Calculated properties

We ran HSE06 on a (100) slab of Ti-Mo-Ga compound TiMo2Ga2 (P4/mbm) (film thickness 6.7 Å) and found that its work function is 4.18 eV.
We ran r²SCAN on a Te-on-Bi substitution in a sheet of AlBiSe (aluminum bismuth selenide) (1-in-12 replacement) and found that its work function is 3.52 eV.